DFT results

ωB97X-D3(BJ) predicts that gaseous SiMe2(OMe)2⁺ (doublet, cation of: dimethoxydimethylsilane) has a Hirshfeld charge on the Si atom of 0.59 e, a least positive Hirshfeld charge on one methyl ligand of 0.09 e, a most positive Hirshfeld charge on one methyl ligand of 0.29 e, a Hirshfeld charge on each methoxo ligand of 0.02 e, a Hirshfeld spin population on the Si atom of 0.12 and a lowest Hirshfeld spin population on one methyl ligand of 0.08.
ωB97X-D3(BJ) predicts that gaseous SiF3(hfac)⁻ (doublet, anion of: trifluoro(hexafluoroacetylacetonato)silane) has a Hirshfeld charge on the Si atom of 0.54 e, a least positive Hirshfeld charge on one lone F on the central Si of -0.29 e, a most positive Hirshfeld charge on one lone F on the central Si of -0.24 e, a Hirshfeld charge on the hexafluoroacetylacetonato ligand of -0.77 e, a Hirshfeld spin population on the Si atom of 0.02 and a Hirshfeld spin population on each lone F on the central Si of 0.
ωB97X-D3(BJ) gives gaseous SiEtCl⁺ (doublet, cation of: chloro(ethyl)silicon) a Hirshfeld charge on the Si atom of 0.67 e, a Hirshfeld charge on the ethyl ligand of 0.22 e, a Hirshfeld charge on the Cl atom of 0.10 e, a Hirshfeld spin population on the Si atom of 0.65, a Hirshfeld spin population on the ethyl ligand of 0.24 and a Hirshfeld spin population on the Cl atom of 0.11.
ωB97X-D3(BJ) gives gaseous SiH3Cl (name: chlorosilane) a Hirshfeld charge on the Si atom of 0.33 e, a Hirshfeld charge on each H atom of -0.07 e and a Hirshfeld charge on the Cl atom of -0.14 e.
ωB97X-D3(BJ) predicts that gaseous SiCl2(OH2)⁺ (doublet, cation of: aquadichlorosilicon) has a Hirshfeld charge on the Si atom of 0.48 e, a Hirshfeld charge on each Cl atom of 0.03 e, a Hirshfeld charge on the aqua ligand of 0.46 e, a Hirshfeld spin population on the Si atom of 0.69, a Hirshfeld spin population on each Cl atom of 0.13 and a Hirshfeld spin population on the aqua ligand of 0.06.
ωB97X-D3(BJ) gives gaseous Si(NCO)4⁻ (doublet, anion of: tetrakis(isocyanato)silane) a Hirshfeld charge on the Si atom of 0.58 e, a least positive Hirshfeld charge on one isocyanato ligand of -0.76 e, a most positive Hirshfeld charge on one isocyanato ligand of -0.27 e, a Hirshfeld spin population on the Si atom of 0.05, a lowest Hirshfeld spin population on one isocyanato ligand of 0.00 and a highest Hirshfeld spin population on one isocyanato ligand of 0.91.
ωB97X-D3(BJ) predicts that gaseous SiCl(OH)⁺ (doublet, cation of: chloro(hydroxo)silicon) has a Hirshfeld charge on the Si atom of 0.79 e, a Hirshfeld charge on the Cl atom of 0.15 e, a Hirshfeld charge on the hydroxo ligand of 0.06 e, a Hirshfeld spin population on the Si atom of 0.71, a Hirshfeld spin population on the Cl atom of 0.17 and a Hirshfeld spin population on the hydroxo ligand of 0.13.